PbGeO$_{2}$ [Pnma] by rev-vdW-DF2 -> mean atomic volume 17.1 Å³/atom
PbSnSbCl [R3m] by PBEsol (remark: without LO-TO splitting) -> maximum zone-center phonon frequency (no LO-TO splitting) 133 cm⁻¹
ordered GaAs$_{0.75}$Sb$_{0.25}$ [R3m], -1.6% biaxial strain in the (0001) plane by PBEsol -> mean atomic volume 23.6 Å³/atom
ordered AlP$_{0.5}$As$_{0.5}$ [P$\bar{4}$m2] by PBE+D3(BJ) -> computed band gap E$_{g}$ 1.25 eV
RuCr$_{2}$MoN$_{4}$ [Pmm2], on the lattice of NbCr2MoN4 by r2SCAN -> average DOS within approximately ±0.2 eV of the Fermi level 0.619 states/eV per atom
Ruddlesden–Popper Sr$_{2}$FeO$_{3}$F, +1% biaxial strain in the (001) plane, other dimensions held by PBE -> net spin moment 0.62 μB per atom
In$_{2}$AlGaO$_{6}$ [R3], -3% biaxial strain in the (0001) plane, other dimensions held by PBE -> mean nearest-neighbour (NN) spacing 1.937 Å, shortest In–neighbor distance in the first coordination shell 2.088 Å, longest In–neighbour distance in the first coordination sphere 2.269 Å
CrHfCN [R3m] by PBEsol (remark: not the ground state) -> mean atomic volume 10.2 Å³/atom